DFT results

crystal; symmetry; theory; computed electronic band gap [eV]
WRu2Co; P4/mmm; rSCAN; 0.0